Calculated properties

PET-MAD-S 1.6+D3(BJ) (machine-learned potential) gives orthorhombic LiGaAsCl (I2$_1$2$_1$2$_1$) (biaxial ε$_∥$ = -2%, (010) plane) a minimum optical phonon frequency ω$_{min}$ at the Γ point (imaginary modes negative) of 86.86 cm⁻¹.
PET-OMat-S (machine-learned potential) gives monoclinic NbSnBi (Cc) a shear modulus (VRH average) of 47.40 GPa, a modulus of elasticity (Hill average) of 121.2 GPa, an isotropic Poisson ratio (VRH) of 0.278, a longitudinal sound velocity v$_l$ (polycrystalline) of 3.980 km/s, a shear sound speed (polycrystalline) of 2.207 km/s and a Debye temperature Θ$_D$ from the average sound velocity of 254.0 K.
PET-MAD-S 1.6 (machine-learned potential) gives cubic Cs$_2$CdPbCl$_6$ (Fm$\bar{3}$m) a bulk elastic modulus of 29 GPa.
DFT-r2SCAN gives hexagonal TaMoSe$_4$ (P$\bar{6}$m2) (biaxial ε$_∥$ = +3%, (0001) plane) a DOS within ~0.2 eV of E$_F$ of 0.414 states/eV per atom.